## VS2 (R-3m), sheet, 3 layers
DFT (r2SCAN) results
WF: 5.61 eV

## indium bismuthide (InBi) (P4/nmm, tetragonal), (100)-oriented surface, 14.9 Å thin film
DFT (PBEsol) results
WF: 4.06 eV

## (010) TiPdSi2 surface (P21/m, monoclinic), 3.5 Å thin film
DFT (PBE) results
WF: 4.57 eV

## Rh, (110) film, about 13 Å thick, with Ru for the outermost Rh
DFT (PBE) results
WF: 4.50 eV

## (100) RuPtO4 surface (Cmmm, orthorhombic), 12.9 Å thin film
DFT (PBE) results
WF: 6.32 eV

## (110) L21 NbNi2Al surface, 8.4 Å thin film
DFT (r2SCAN) results
WF: 4.33 eV

## AuAg3, (0001)-cut slab, thickness ~10 Å, In replacing the outermost Ag atoms
DFT (LDA) results
WF: 4.30 eV

## ditungsten boride (W2B) (I4/mcm, tetragonal), (101)-oriented surface, 7.3 Å thin film
DFT (PBE) results
WF: 4.30 eV